At the PBE0-D3(BJ)//ωB97X-D3(BJ) level, the gas-phase dissociative electron attachment e⁻ + AlMe(NHtBu) → AlMe + NHtBu⁻ (remark: not checked against measurements) shows a reaction threshold energy from thermochemistry at 0 K of 2.14 eV.

According to HSE06//r2SCAN+rVV10, the removal of one surface atom as SnCl4(g) on Cl-substituted rutile SnO2(110) (initially bare, 4.7 O/nm² replaced, 2 Cl per O) (A = 1.29 nm² per surface cell) (remark: not checked against measurements; an upper bound; sensitive to the slab's thickness) has an energy required for removal at the least strongly held site found, any ligands being taken from the surface of 2.74 eV.

At the r2SCAN on HSE06 geometries level, the titanium interstitial (Ti_i) in baddeleyite-type hafnium oxide (charge +1, spin 1/2, about Ci symmetry, nucleus: O with 4 Hf at 2.15 to 2.29 Å, 3.13 Å from the atom with the most spin, mean of 2 alike) (remark: in a test radical the isotropic part was over 25% off the all-electron value) shows a ¹⁷O isotropic hyperfine coupling constant of -13.0 MHz and an axial component of the ¹⁷O hyperfine tensor, (A∥ − A_iso)/2 of -3.54 MHz.

At the DFT (r2SCAN) level, O interstitial in amorphous In-Ga-Zn-O (In:Ga:Zn = 3:2:1) (at a site where it rests at charge 0 as a peroxide ion, with O bonded to In at 2.13 Å, and O bonded to In at 2.26 Å, In at 2.36 Å, In at 2.37 Å, Fermi level at the conduction band minimum, against ½O2) (remark: a learned potential made the glass; not checked against measurements, and a related check on crystals missed; a single hole may be bound too weakly; one site in one model) shows a formation energy of the defect in the -1 charge state of 0.44 eV.

According to PBE0-D3(BJ), the gas-phase reaction SiEt(OMe)3 → SiEt(OMe)2 + OMe (remark: not checked against measurements) has a reaction enthalpy for bond cleavage at 298 K of 477.6 kJ mol⁻¹ and a ΔS of reaction at T = 298 K and p = 1 bar of 179 J/(mol K).

According to DFT (r2SCAN), the intrinsic stacking fault (ISF) on (111) in copper (Fm-3m) (3% compressive strain normal to the plane, including the work done against the constant normal stress) (remark: rough) has an excess volume per unit fault area, ΔV/A of 0.01 angstrom.

According to r2SCAN+rVV10//rev-vdW-DF2, CHOH* → COH* + H* on Pt(111) (remark: not checked against measurements) has a ΔE_rxn (species adsorbed separately) of -0.78 eV.

According to ωB97M-V//ωB97X-D3(BJ), the gas-phase dissociative ionization e⁻ + B(NMe2)2 → B(NMe2) + NMe2⁺ + 2 e⁻ (remark: not checked against measurements; a ground state's spin is unsure; the ion is taken intact, though it has a lower isomer) has a reaction threshold energy from thermochemistry at 0 K of 11.97 eV.

According to rev-vdW-DF2, adsorbed CO on Al/Rh-terminated RhAl(110) has a smallest bond length between C of the adsorbate and Rh of the surface of 1.88 angstrom and a C-O bond length of the adsorbed species of 1.15 angstrom.

At the HSE06-D3(BJ)//r2SCAN+rVV10 level, the reaction O-H* + RuO4 → O-RuO3(OH)* on dried a-SiO2 with strained, exposed Si sites and 1.4 free OH/nm² (slab cell with a surface area of 1.45 nm²) (remark: r2SCAN+rVV10 missed its lab check on barriers; one patch of a glass that a learned potential made; the slab has a lower form) shows a surface reaction barrier starting from the adsorbed state of 1.47 eV and a transition-state level, with the zero of energy at the separated reactants of 0.75 eV.

According to r2SCAN-D4/SMD//B3LYP-D4, the formation of SiH3(NH2) and SiF(NH2)(NHSiH3)2 from SiF(NHSiH3)3 and NH3 in aqueous solution (1 mol dm⁻³ in pure water, undissociated forms, no explicit solvent) (remark: checked against only a few measurements) has a Gibbs free energy change for the reaction at 25 °C of 7.9 kJ mol⁻¹.

At the r2SCAN+rVV10//rev-vdW-DF2 level, SiClF(ads) → SiF(ads) + Cl(ads) on Si-terminated CoSi2(111) (remark: the same calculation in rev-vdW-DF2 missed its lab check) shows an activation energy from the adsorbed reactant of 0.90 eV.